Computed values

Formula	Case	Method	Density of states within about 0.2 eV of the Fermi level [states/eV per atom]
Bi	(0001) film, about 8 Å thick	rSCAN	0.102